Calculations on TiPtCu2Zn (space group P21/m) with r2SCAN yield an ε″ (interband, 0.5 eV) of 44, an ε″ (interband, 0.75 eV) of 33, an ε″ (interband, 1 eV) of 38, an ε″ (interband, 1.25 eV) of 33, an ε″ (interband, 1.5 eV) of 29 and an ε″ (interband, 2 eV) of 24.

Calculations on CaBeSiO4 (space group Cm) with r2SCAN shifted to the HSE06 gap yield a n(589 nm) at 3° from c of 1.63, a refractive index along the b axis at 589 nm of 1.64 and a refractive index nearly perpendicular to (100) at a wavelength of 589 nm of 1.66.

With r2SCAN, we obtain for UPdSb2 (space group P4/nmm) a barycentre of the filled part of the Sb 5s band referenced to the Fermi energy of -9.48 eV, a 5p-projected electron count per Sb site in the occupied bands of 3.3 and a barycentre of the filled part of the Sb 5p band referenced to the Fermi energy of -3.04 eV.

Calculations on VCrPd4 (space group P4/mmm, #123) with r2SCAN yield an avg. Bader vol. (V) of 10.2 Å³, an avg. Bader vol. (Cr) of 10.7 Å³ and an avg. Bader vol. (Pd) of 16.4 Å³.